| Compound | Symmetry | Case | Functional | Density of states within about 0.2 eV of the Fermi level [states/eV per atom] |
|---|---|---|---|---|
| ZrTiMoC | P-6m2 | - | DFT (PBEsol) | 0.913 |
| MnP-type NiSi | - | (001)-plane biaxial strain: -1% | r2SCAN meta-GGA | 0.283 |